Computed values

single Ga adatom on the Cu(111) surface | RPBE (remark: the same calculation in r2SCAN+rVV10 missed its lab check on metal adatoms) | ΔE_ads from the free atom (negative = exothermic): -2.291 eV
single W adatom on Au-substituted Ru(0001) (Au in 1/4 of the top layer) | r2SCAN+rVV10 (remark: this method missed its lab check on metal adatoms; the slab's magnetism may be an artefact; the added element's arrangement is assumed) | ΔE_ads from the free atom (negative = exothermic): -6.921 eV